First-principles data

compound; space group; case; theory; volume [Å³/atom]
FeRuO4; P21/c; -; DFT (r2SCAN); 10.3
La2CoSb3; P-1; -; r2SCAN+rVV10; 28.3
F6 Fe1 La1; P21/m; -; r2SCAN+U; 13.6
Al1 Ga1 O5 Ti1; P2/c; no spin; r2SCAN+U; 10.7
Na3 Os2 Sb5; P-1; -; DFT (r2SCAN); 29.1
F6 Ni1 Tl2; F-43m; -; DFT (r2SCAN); 16.1
Hf1 Sn3; Cmmm; -; DFT (r2SCAN); 25.8
Ir3 P2 Pt2; Pmmm; -; r2SCAN+rVV10; 14.5
Al1 Cr1 N4 Zn3; P1; -; DFT (r2SCAN); 11.6
Co2 Rh1 Si1; P21/m; -; DFT (r2SCAN); 11.8
Ta7BiP; Cm; -; r2SCAN+rVV10; 18.8
Au3 O3 Y1; P21/m; -; DFT (r2SCAN); 14.8
Mg1 O3 Ta1; P21/c; -; DFT (r2SCAN); 11.0
Co3 Rh1 Si2; R-3m; -; DFT (r2SCAN); 11.5
CaPbMn2O6; Pmc21; -; r2SCAN+U; 11.0
perovskite CaNbO3; -; -; DFT (r2SCAN); 12.2